First-principles data

transition-state theory on r2SCAN+rVV10 run on hydroxylated (101) surface of α-cristobalite SiO2, 4.9 OH nm⁻², all single silanols, reaction O-H* + SiH3(NSi2H6) → O-SiH3* + disilazane (first ligand exchange), cell cross-section 1.63 nm² parallel to the surface (remark: this method missed its lab check on barriers) finished: log10 of the rate of crossing the barrier in s⁻¹ (from the gas at 1 Torr, per free site, 100 °C) = -5.0, log10 of the rate of crossing the barrier in s⁻¹ (from the gas at 1 Torr, per free site, 200 °C) = -4.0, log10 of the rate of crossing the barrier in s⁻¹ (from the gas at 1 Torr, per free site, 300 °C) = -3.4, log10 of the rate of crossing the barrier in s⁻¹ (from the gas at 1 Torr, per free site, 400 °C) = -2.9, log10 of the rate constant of crossing the barrier in s⁻¹ (from the adsorbed state, 100 °C) = 0.5, log10 of the rate constant of crossing the barrier in s⁻¹ (from the adsorbed state, 200 °C) = 2.7
transition-state theory on HSE06-D3(BJ)//r2SCAN+rVV10 run on H/Si(110) surface, H-covered everywhere but the reaction site, reaction SiH2Cl2(g) → SiHCl2* + H* (dissociative adsorption) at two top atoms that surface each other across a trough (bare Si and bare Si), cell cross-section 1.25 nm² parallel to the surface (remark: r2SCAN+rVV10 missed its lab check on barriers; a barrierless path may exist) finished: log10 of the rate of crossing the barrier in s⁻¹ (from the gas at 1 Torr, per free site, 400 °C) = 4.5, log10 of the rate of crossing the barrier in s⁻¹ (from the gas at 1 Torr, per free site, 600 °C) = 4.0, log10 of the rate of crossing the barrier in s⁻¹ (from the gas at 1 Torr, per free site, 800 °C) = 3.7, log10 of the rate of crossing the barrier in s⁻¹ (from the gas at 1 Torr, per free site, 1000 °C) = 3.5
transition-state theory on HSE06-D3(BJ)//r2SCAN+rVV10 run on otherwise H-covered Si(001) with a (2×1) reconstruction, reaction SiH3Cl(g) → SiH3* + Cl* (dissociative adsorption) at the two atoms of one dimer (bare Ge and bare Ge), cell cross-section 2.36 nm² parallel to the surface (remark: r2SCAN+rVV10 missed its lab check on barriers) finished: log10 of the rate of crossing the barrier in s⁻¹ (from the gas at 1 Torr, per free site, 400 °C) = 2.4, log10 of the rate of crossing the barrier in s⁻¹ (from the gas at 1 Torr, per free site, 600 °C) = 2.4, log10 of the rate of crossing the barrier in s⁻¹ (from the gas at 1 Torr, per free site, 800 °C) = 2.4, log10 of the rate of crossing the barrier in s⁻¹ (from the gas at 1 Torr, per free site, 1000 °C) = 2.4, log10 of the rate constant of crossing the barrier in s⁻¹ (from the adsorbed state, 400 °C) = 9.0, log10 of the rate constant of crossing the barrier in s⁻¹ (from the adsorbed state, 600 °C) = 9.7
transition-state theory on r2SCAN+rVV10 run on clean Si(001)-2×1, reaction GeH4(g) → GeH3* + H* (dissociative adsorption; GeH3 goes to the C atom and H to the Si atom) at the two atoms of one dimer (bare Si and bare C), 2.36 nm² cell (remark: this method missed its lab check on barriers) finished: log10 of the rate of crossing the barrier in s⁻¹ (from the gas at 1 Torr, per free site, 400 °C) = 3.0, log10 of the rate of crossing the barrier in s⁻¹ (from the gas at 1 Torr, per free site, 600 °C) = 2.9, log10 of the rate of crossing the barrier in s⁻¹ (from the gas at 1 Torr, per free site, 800 °C) = 3.0, log10 of the rate of crossing the barrier in s⁻¹ (from the gas at 1 Torr, per free site, 1000 °C) = 3.0, log10 of the rate constant of crossing the barrier in s⁻¹ (from the adsorbed state, 400 °C) = 9.0, log10 of the rate constant of crossing the barrier in s⁻¹ (from the adsorbed state, 600 °C) = 9.5
transition-state theory on r2SCAN+rVV10 run on H-covered Ge(111), reaction Si2H6(g) + H* → Si2H5* + H2(g) (exchange with a surface group; the molecule's Si atom gives one of its own H atoms to the leaving group, and takes the surface's) at a surface Ge atom, cell cross-section 1.25 nm² parallel to the surface (remark: not checked against measurements) finished: log10 of the rate of crossing the barrier in s⁻¹ (from the gas at 1 Torr, per free site, 300 °C) = -12.8, log10 of the rate of crossing the barrier in s⁻¹ (from the gas at 1 Torr, per free site, 400 °C) = -10.2, log10 of the rate of crossing the barrier in s⁻¹ (from the gas at 1 Torr, per free site, 500 °C) = -8.3, log10 of the rate constant of crossing the barrier in s⁻¹ (from the adsorbed state, 300 °C) = -4.5, log10 of the rate constant of crossing the barrier in s⁻¹ (from the adsorbed state, 400 °C) = -1.8
transition-state theory on HSE06-D3(BJ)//r2SCAN+rVV10 run on AlN (000-1) face covered with adsorbed hydrogen, reaction Ga(CH3)3(g) + H* → Ga(CH3)2* + CH4(g) (exchange with a surface group; the molecule's C atom bonds to the surface group's H atom, and the rest of the molecule stays on the surface) at a surface N atom, 0.75 ML H coverage, 1.00 nm² surface cell (remark: not checked against measurements) finished: log10 of the rate of crossing the barrier in s⁻¹ (from the gas at 1 Torr, per free site, 1100 °C) = 1.5, log10 of the rate of crossing the barrier in s⁻¹ (from the gas at 1 Torr, per free site, 1350 °C) = 1.3, log10 of the rate of crossing the barrier in s⁻¹ (from the gas at 1 Torr, per free site, 1600 °C) = 1.3, log10 of the rate constant of crossing the barrier in s⁻¹ (from the adsorbed state, 1100 °C) = 8.8, log10 of the rate constant of crossing the barrier in s⁻¹ (from the adsorbed state, 1350 °C) = 9.6, log10 of the rate constant of crossing the barrier in s⁻¹ (from the adsorbed state, 1600 °C) = 10.2
transition-state theory on RPBE//r2SCAN+rVV10 run on β-phase ZrF4(100), ligand transfer F* + SiCl2(CH3)2 → Cl* + SiFCl(CH3)2, which hands Cl to a top Zr atom (originally bonded to 6 F), simulation cell with a 1.54 nm² cross-section parallel to the surface (remark: r2SCAN+rVV10 missed its lab check on barriers) finished: log10 of the rate of crossing the barrier in s⁻¹ (from the gas at 1 Torr, per free site, 150 °C) = -16.6, log10 of the rate of crossing the barrier in s⁻¹ (from the gas at 1 Torr, per free site, 250 °C) = -13.4, log10 of the rate of crossing the barrier in s⁻¹ (from the gas at 1 Torr, per free site, 350 °C) = -11.3
transition-state theory on rev-vdW-DF2//r2SCAN+rVV10 run on β-Si3N4(0001) with 6.0 NH2 and 6.0 NH per nm², reaction N-H* + SiH4 → N-SiH3* + H2 (first ligand exchange), 1.50 nm² cell (remark: r2SCAN+rVV10 missed its lab check on barriers) finished: log10 of the rate of crossing the barrier in s⁻¹ (from the gas at 1 Torr, per free site, 100 °C) = -13.8, log10 of the rate of crossing the barrier in s⁻¹ (from the gas at 1 Torr, per free site, 200 °C) = -10.4, log10 of the rate of crossing the barrier in s⁻¹ (from the gas at 1 Torr, per free site, 300 °C) = -8.1, log10 of the rate of crossing the barrier in s⁻¹ (from the gas at 1 Torr, per free site, 400 °C) = -6.6, log10 of the rate constant of crossing the barrier in s⁻¹ (from the adsorbed state, 100 °C) = -6.2, log10 of the rate constant of crossing the barrier in s⁻¹ (from the adsorbed state, 200 °C) = -2.5